Computed values

## Mg₅ZnGa₆ (space group Immm)
DFT-PBEsol results
V/N: 18.0 Å^3/atom